gas-phase dissociative ionization e⁻ + Cu(NEt2) → Cu + NEt2⁺ (rearranged) + 2 e⁻ by PBE0-D3(BJ)//ωB97X-D3(BJ) (remark: not checked against measurements) → thermochemical threshold energy at 0 K 6.97 eV
gas-phase dissociative ionization e⁻ + Hdmpd → (CH3)2CCHCCH2⁺ + CH3 + 2 e⁻, parent molecule: 2,4-dimethyl-1,3-pentadiene by r2SCAN-D4//ωB97X-D3(BJ) → thermochemical threshold energy at 0 K 9.87 eV
reaction Re(O)H(g) + e⁻ → ReO⁻(g) + H(g) by B2GP-PLYP-D3(BJ)//ωB97X-D3(BJ) (remark: not checked against measurements; a ground state's spin is unsure) → thermochemical threshold energy at 0 K 1.78 eV
gas-phase ion-pair dissociation e⁻ + CuBr2 → CuBr⁺ + Br⁻ + e⁻ by r2SCAN-D4//ωB97X-D3(BJ) (remark: not checked against measurements; the double hybrid and the other functionals disagree) → thermochemical threshold energy at 0 K 8.86 eV